free-standing (001) slab of polar orthorhombic (Pca21) HfO2 with 6 cation layers, polar axis c, 1×2 cell, with 2 × (OH⁻ added on the positive face and H⁺ added on the negative face), doped with 1 Y for Hf and 1 interstitial H per 52 Å² cell, dopants in the outermost cation layer at the polarization's positive face | LDA on r2SCAN+rVV10 geometries (remark: the same calculation in r2SCAN+rVV10 missed its lab check; includes a lasting rearrangement of the host with the dopants in the middle) | E_seg (vs. film center, negative = favorable): -1.112 eV per Y
free-standing (001) slab of polar orthorhombic (Pca21) Hf0.5Zr0.5O2 with 6 cation layers, polar axis c, Hf and Zr in alternate planes, 1×2 cell, with 2 × (OH⁻ added on the positive face and H⁺ added on the negative face), doped with 2 Y for Hf and 1 O vacancy per 53 Å² cell, dopants in the outermost cation layer at the polarization's negative face | r2SCAN on r2SCAN+rVV10 geometries (remark: the same calculation in r2SCAN+rVV10 missed its lab check; the doped film is only metastable with the dopants in the middle; includes a lasting rearrangement of the host with the dopants in the middle) | E_seg (vs. film center, negative = favorable): -0.366 eV per Y